{"formula": "VBrCl", "sg": "P3m1", "xc": "LDA", "remark": "not the ground state", "energy of formation [eV per atom]": -1.4}
{"formula": "3C-GaP", "xc": "LDA", "energy of formation [eV per atom]": -0.4, "experimental value": "formation enthalpy -103.8 kJ/mol, or -0.5379 eV/atom (from red phosphorus)"}
{"formula": "2H-WSe₂", "sg": "No. 194", "xc": "rVV10", "energy of formation [eV per atom]": -0.5, "experimental value": "formation enthalpy -185.5 kJ/mol, or -0.6409 eV/atom (powder, 298.15 K, fluorine combustion calorimetry)"}
{"formula": "Rb₂Ag₂TiSe₄", "sg": "No. 21", "xc": "PET-MAD-S 1.6+D3(BJ) (machine-learned potential)", "energy of formation [eV per atom]": -1.1}
{"formula": "ordered Cs₀.₅Rb₀.₅CaSb", "sg": "No. 99", "xc": "PBEsol", "energy of formation [eV per atom]": -0.8}
{"formula": "CaTi2O5", "sg": "C2", "xc": "r2SCAN+rVV10", "energy of formation [eV per atom]": -3.4}
{"formula": "InAlAsBi", "sg": "No. 59", "xc": "PBEsol", "remark": "doubtful: the cells may differ in a second way, such as a distortion that only some of them made, so their differences needn't come from the stated change", "energy of formation [eV per atom]": 0.0}
{"formula": "NiCu₂Al", "sg": "No. 139", "xc": "PBEsol", "energy of formation [eV per atom]": -0.3}
{"formula": "ordered In₀.₆Al₀.₄P", "sg": "No. 44", "xc": "r2SCAN+D3(BJ)", "energy of formation [eV per atom]": -0.5}
{"formula": "Sr₂AgHg", "sg": "No. 38", "xc": "r2SCAN", "energy of formation [eV per atom]": -0.4}
{"formula": "InGa3P4", "sg": "R3m", "xc": "LDA", "energy of formation [eV per atom]": -0.3}
{"formula": "Sc5GaN6", "sg": "Pmmm", "xc": "revTPSS", "remark": "doubtful: it includes the strain energy of another functional's geometry", "energy of formation [eV per atom]": -1.7}